Calculations on monoclinic KNaCdSnS$_4$ [#5] with TASK yield an energy at which optical absorption first reaches 10 per micrometre of 4.012 eV, a R(589 nm) of 11.71 %, a RI at 589 nm of 2.040, an imaginary refractive index (589 nm) of 0.000, a RI at 193 nm of 2.453 and an imaginary refractive index (193 nm) of 0.988.